Simulation summary

Calculations on In2TaNbO8 in P2, monoclinic with GW (G₀W₀@PBE) yield a calculated smallest direct gap of 5.133 eV.